First-principles data

When Y2SiGeO7 in Cm is calculated with r²SCAN, the smallest first-neighbour distance of yttrium is 2.218 Å and the maximum first-shell Y–neighbour separation r_max is 2.336 Å.

We ran r²SCAN on In2GaYN4 in Pm and found that its smallest first-neighbour distance of yttrium is 2.214 Å and its maximum first-shell Y–neighbour separation r_max is 2.308 Å.